{"compound": "AuGaHf", "space_group": "F-43m, #216", "method": "PBEsol", "lowest ω_opt(Γ) (< 0 if imaginary) [1/cm]": 156.5, "birefringence (n_e − n_o)": 0.000}
{"compound": "Ti3Ni", "space_group": "P4/mmm", "method": "PBEsol", "bulk resistivity × MFP, basal plane [10⁻¹⁶ Ω m²]": 10.34, "product of resistivity and electron mean free path along the c direction [10⁻¹⁶ Ω m²]": 12.91}